Computed values

[r²SCAN+rVV10 with HSE06 band edges] hexagonal MoSe2(0001) covered by hexagonal SrP(10-10): valence band offset Ev(film) − Ev(substrate) = 0.520 eV, conduction band offset Ec(film) − Ec(substrate) = 0.255 eV
[r²SCAN+rVV10 with HSE06 band edges] cubic Ge(110) covered by monoclinic Al2O3(100), lattice match 2: valence band offset Ev(film) − Ev(substrate) = -2.86 eV, conduction band offset Ec(film) − Ec(substrate) = 3.10 eV [experiment: the interface of Ge with Al2O3: conduction band offset 2.1 eV (Al2O3's edge is the higher, film, oxide grown by ALD, internal photoemission)]
[r²SCAN+rVV10 with HSE06 band edges] I-4m2 KGa3(110) on F-43m InP(111)A, fit 2: valence band offset Ev(film) − Ev(substrate) = 0.894 eV, conduction band offset Ec(film) − Ec(substrate) = 0.0316 eV
[r²SCAN+rVV10 with HSE06 band edges] trigonal Si3N4(10-10) covered by orthorhombic MoO3(100): valence band offset Ev(film) − Ev(substrate) = -1.96 eV, conduction band offset Ec(film) − Ec(substrate) = -4.90 eV
[r²SCAN+rVV10 with HSE06 band edges] I4/mmm Ba2ZnN2(001) on P42/mnm SnO2(110), fit 2: valence band offset Ev(film) − Ev(substrate) = 3.23 eV, conduction band offset Ec(film) − Ec(substrate) = 1.56 eV
[r²SCAN+rVV10 with HSE06 band edges] I4/mmm RbAgO(100) on I41/amd YPO4(110), fit 2: valence band offset Ev(film) − Ev(substrate) = 2.60 eV, conduction band offset Ec(film) − Ec(substrate) = -2.39 eV
[r²SCAN+rVV10 with HSE06 band edges] rhombohedral Ba3Nb2O8(01-12) covered by orthorhombic LaInO3(001): valence band offset Ev(film) − Ev(substrate) = 0.976 eV, conduction band offset Ec(film) − Ec(substrate) = -0.865 eV
[r²SCAN+rVV10 with HSE06 band edges] cubic La2Hf2O7(110) covered by sulvanite-type Cu3VSe4(110): valence band offset Ev(film) − Ev(substrate) = 2.41 eV, conduction band offset Ec(film) − Ec(substrate) = -1.80 eV
[r²SCAN+rVV10 with HSE06 band edges] trigonal SnSe2(0001) covered by cubic CeO2(111): valence band offset Ev(film) − Ev(substrate) = -0.423 eV, conduction band offset Ec(film) − Ec(substrate) = 1.79 eV
[r²SCAN+rVV10 with HSE06 band edges] tetragonal CuGaS2(101) covered by orthorhombic CaSO4(001), lattice match 2: valence band offset Ev(film) − Ev(substrate) = -3.39 eV, conduction band offset Ec(film) − Ec(substrate) = 2.64 eV
[r²SCAN+rVV10 with HSE06 band edges] P-3m1 Mg3Nb6O11(0001) on P63/mmc MoSe2(0001): valence band offset Ev(film) − Ev(substrate) = 0.429 eV, conduction band offset Ec(film) − Ec(substrate) = 0.209 eV
[r²SCAN+rVV10 with HSE06 band edges] rhombohedral BiAlO3(11-20) covered by cubic Si(110): valence band offset Ev(film) − Ev(substrate) = 2.76 eV, conduction band offset Ec(film) − Ec(substrate) = 0.196 eV
[r²SCAN+rVV10 with HSE06 band edges] orthorhombic K2PtS2(011) covered by trigonal MgCl2(0001): valence band offset Ev(film) − Ev(substrate) = -5.30 eV, conduction band offset Ec(film) − Ec(substrate) = -0.706 eV
[r²SCAN+rVV10 with HSE06 band edges] Pna21 MgSiN2(100) on P63mc ZnO(10-10): valence band offset Ev(film) − Ev(substrate) = 0.547 eV, conduction band offset Ec(film) − Ec(substrate) = 3.61 eV
[r²SCAN+rVV10 with HSE06 band edges] hexagonal MoTe2(0001) covered by monoclinic ZnSiO3(010), lattice match 2: valence band offset Ev(film) − Ev(substrate) = -3.01 eV, conduction band offset Ec(film) − Ec(substrate) = 1.34 eV
[r²SCAN+rVV10 with HSE06 band edges] monoclinic Ga2O3(100) covered by orthorhombic GaO2H(100), lattice match 2: valence band offset Ev(film) − Ev(substrate) = -0.687 eV, conduction band offset Ec(film) − Ec(substrate) = 0.670 eV
[r²SCAN+rVV10 with HSE06 band edges] rhombohedral Al2O3(01-12) covered by tetragonal CdAs2(100), lattice match 2: valence band offset Ev(film) − Ev(substrate) = 3.94 eV, conduction band offset Ec(film) − Ec(substrate) = -3.34 eV
[r²SCAN+rVV10 with HSE06 band edges] zircon-type HfSiO4(100) covered by TiO2(110) (P4_2/mnm): valence band offset Ev(film) − Ev(substrate) = 1.60 eV, conduction band offset Ec(film) − Ec(substrate) = -2.32 eV
[r²SCAN+rVV10 with HSE06 band edges] monoclinic HfO2(10-1) covered by monoclinic As2Se3(010): valence band offset Ev(film) − Ev(substrate) = 2.04 eV, conduction band offset Ec(film) − Ec(substrate) = -1.66 eV
[r²SCAN+rVV10 with HSE06 band edges] hexagonal ZnO(10-10) covered by wolframite InNbO4(010): valence band offset Ev(film) − Ev(substrate) = -1.02 eV, conduction band offset Ec(film) − Ec(substrate) = 1.32 eV
[r²SCAN+rVV10 with HSE06 band edges] Fm-3m MgO(100) on Fd-3m Si(100), fit 2: valence band offset Ev(film) − Ev(substrate) = -2.71 eV, conduction band offset Ec(film) − Ec(substrate) = 2.87 eV
[r²SCAN+rVV10 with HSE06 band edges] I4/mmm Ba2ZnN2(001) on I-4 ZnAl2Te4(100): valence band offset Ev(film) − Ev(substrate) = 1.25 eV, conduction band offset Ec(film) − Ec(substrate) = 0.241 eV
[r²SCAN+rVV10 with HSE06 band edges] rutile CoF2(110) covered by monoclinic TiS3(10-1): valence band offset Ev(film) − Ev(substrate) = 2.39 eV, conduction band offset Ec(film) − Ec(substrate) = -1.49 eV
[r²SCAN+rVV10 with HSE06 band edges] P-3m1 HfS2(0001) on R-3 La4Ti3O12(0001): valence band offset Ev(film) − Ev(substrate) = -0.396 eV, conduction band offset Ec(film) − Ec(substrate) = -3.05 eV